Simulation summary

Within r²SCAN, vacancy-assisted K migration in cubic IrAl (Pm-3m) (substitutional on the Ir site, paired with V_Ir) is found to have a QTAIM (Bader) net atomic charge of K at the saddle point of 0.43 e, a K magnetic moment at the saddle point of 0 μB, a V_rel (saddle point) of 15.1 Å³, a closest K-Al contact in the saddle-point configuration of 2.61 Å and a closest K-Ir contact in the saddle-point configuration of 2.99 Å. Vacancy-assisted K migration in orthorhombic rhodium silicide (Pnma) (at a Si lattice site with a paired Si vacancy, cell axes ordered b < a < c) was studied in r²SCAN, where its QTAIM charge of K in the ground-state configuration equals 0.64 e, its μ(K) in the lowest-energy state equals 0 μB, its relaxation volume in the lowest-energy state equals 6.9 Å³, its shortest K-Rh distance in the lowest-energy state equals 2.63 Å and its shortest K-Si distance in the lowest-energy state equals 3.09 Å. Vacancy-assisted K migration in cubic ruthenium aluminide (Pm-3m) (substitutional on the Ru site, paired with V_Ru) was studied in r²SCAN, where its QTAIM (Bader) net atomic charge of K at the saddle point equals 0.47 e, its K magnetic moment at the saddle point equals 0 μB, its V_rel (saddle point) equals 17.2 Å³, its closest K-Al contact in the saddle-point configuration equals 2.75 Å and its closest K-Ru contact in the saddle-point configuration equals 2.91 Å. Migration of the K interstitial in cubic tungsten mononitride (Pm-3m) was studied in r²SCAN, where its QTAIM (Bader) net atomic charge of K at the saddle point equals 0.54 e, its K magnetic moment at the saddle point equals 0 μB, its V_rel (saddle point) equals 20.9 Å³, its closest K-N contact in the saddle-point configuration equals 2.28 Å and its closest K-W contact in the saddle-point configuration equals 2.84 Å. Within r²SCAN, K on Ta's site in amorphous Ir45Ta55 (mean over sites) (remark: a learned potential made the glass) is found to have a Bader partial charge of potassium of 0.53 e, an atoms-in-molecules (AIM) volume of K of 13.8 Å³, a magnetic moment of K of 0 μB and a nearest-neighbor distance of K of 2.75 Å. an extra K atom in amorphous Ta4N (relaxed from the largest voids, mean over sites) was studied in r²SCAN (remark: a learned potential made the glass), where its q_Bader(K) at the energy minimum equals 0.49 e, its atomic volume of K at its relaxed site from Bader analysis equals 13.8 Å³, its magnetic moment of K at its equilibrium site equals 0 μB and its nearest-neighbor distance of K in the relaxed structure equals 2.53 Å.